DFT results

Q: What does TM give for SnHgZr2 (P4/mmm)?
A: The density of states within about 0.2 eV of the Fermi energy is 0.752 states/eV per atom and the Fermi velocity averaged over the Fermi surface is 4.083 10⁵ m/s.

Task: estimate the PBEsol result for A15 V3Ir (Pm-3n) (remark: doubtful).
Answer: density of states within about 0.2 eV of the Fermi energy 0.726 states/eV per atom

Q: What does SCAN+rVV10 give for AlPt7 (Fm-3m) (remark: doubtful: the average over energy may be far from the value at the Fermi level itself, and can even change the other way)?
A: The density of states within about 0.2 eV of the Fermi energy is 1.003 states/eV per atom.

Task: estimate the r2SCAN+rVV10 result for Ni3Pt3Co4 (P3m1).
Answer: density of states within about 0.2 eV of the Fermi energy 0.975 states/eV per atom, spin polarization near the Fermi level -68.81 % and maximum site-projected spin moment 2.134 Bohr magnetons

Task: estimate the WC result for ZnNiFe2P (P4/mmm) (remark: not the ground state).
Answer: density of states within about 0.2 eV of the Fermi energy 0.795 states/eV per atom, spin polarization near the Fermi level -51.47 % and maximum site-projected spin moment 2.099 Bohr magnetons

Q: What does r2SCAN+SOC give for Sr2PdPtAu2Al4 (Amm2) (on the lattice of Ca2PdPtAu2Al4)?
A: The density of states within about 0.2 eV of the Fermi energy is 0.459 states/eV per atom.

Q: What does PBEsol give for Ga3Co4Ta (I4/mmm)?
A: The density of states within about 0.2 eV of the Fermi energy is 0.400 states/eV per atom, the spin polarization near the Fermi level is 35.46 %, the maximum site-projected spin moment is 0.600 Bohr magnetons, the magnetocrystalline anisotropy energy (positive for an easy axis) is 0.034 meV per atom, the magnetocrystalline anisotropy energy per unit volume (positive values favor an easy axis) is 0.449 MJ/m³ and the orbital part of the moment on the most strongly magnetic element is 0.022 Bohr magnetons.

Q: What does MS1 give for Nb2AlMo (Fm-3m)?
A: The density of states within about 0.2 eV of the Fermi energy is 1.035 states/eV per atom and the Fermi velocity averaged over the Fermi surface is 3.075 10⁵ m/s.

Task: estimate the r2SCAN+rVV10 result for WNb2ZrC4 (R3m).
Answer: density of states within about 0.2 eV of the Fermi energy 0.311 states/eV per atom

Task: estimate the AM05 result for ScPdSn (P-62m) (+1% uniaxial strain along [0001]).
Answer: density of states within about 0.2 eV of the Fermi energy 0.369 states/eV per atom

Task: estimate the r2SCAN result for AlGa6Mg (P4/mmm) (at 7.5 GPa).
Answer: density of states within about 0.2 eV of the Fermi energy 0.331 states/eV per atom

Q: What does PBEsol give for Hf2Ta5 (I4/mmm)?
A: The density of states within about 0.2 eV of the Fermi energy is 1.447 states/eV per atom.

Task: estimate the N12-SX result for ZnPbS2 (P4/mmm).
Answer: density of states within about 0.2 eV of the Fermi energy 0.132 states/eV per atom

Task: estimate the GFN1-xTB (tight binding) result for WNb2S6 (P-6m2) (at 1.5 GPa) (remark: doubtful: it relaxed to a cell whose proportions differ from the given one's by over 8%).
Answer: density of states within about 0.2 eV of the Fermi energy 0.520 states/eV per atom

Task: estimate the PBEsol+SOC result for CaMnAl6 (P4/mmm).
Answer: density of states within about 0.2 eV of the Fermi energy 0.486 states/eV per atom, maximum site-projected spin moment 2.290 Bohr magnetons and maximum absolute local orbital moment 0.025 Bohr magnetons

Q: What does WC give for W6Mo (C2/m)?
A: The density of states within about 0.2 eV of the Fermi energy is 0.489 states/eV per atom.